Computed values

- tetragonal Bi₂OTe₂ (space group P4/nmm): PBE+D3(BJ) atomic volume 27.8 Å³/atom
- trigonal ZrSn₃S₄Se₄ (space group P3m1), (0001) in-plane biaxial strain of -1.2%: PBE+D3(BJ) atomic volume 23.4 Å³/atom
- YGa2AlO6 (space group Cm): SevenNet-0 (machine-learned potential) Voigt–Reuss–Hill shear modulus 42.25 GPa, Hill-averaged Young's modulus 115.0 GPa
- tetragonal ZrTiSe₄ (space group P-4m2), at a pressure of 3 GPa: PBE (remark: doubtful: the gap is so narrow that the bands may be crossed or inverted) calculated Eg^dir 0.128 eV
- trigonal Ru₃CoAl₆ (space group P3m1): r2SCAN electronic DOS in a window of about ±0.2 eV centered on the Fermi energy 0.482 states/eV per atom
- hexagonal La2O3 (space group P-3m1): PBEsol static εr 26.1 [observed: static permittivity = 30 (approximate value)]
- monoclinic sodium sulfhydrate (space group P2₁/m): PBEsol lowest zone-center optical phonon frequency (negative if imaginary) 75.21 cm⁻¹
- gamma titanium monoaluminide, at a pressure of 6 GPa: r2SCAN electronic DOS in a window of about ±0.2 eV centered on the Fermi energy 0.778 states/eV per atom, average electron speed at the Fermi level 4.167 10⁵ m/s, direction-averaged ωp 5.128 eV, bare in-plane plasma frequency ωp,ab 5.315 eV, c-axis Drude plasma frequency 4.732 eV, direction-averaged resistivity scaling figure of merit (ρ0λ) 8.865 10⁻¹⁶ Ω m²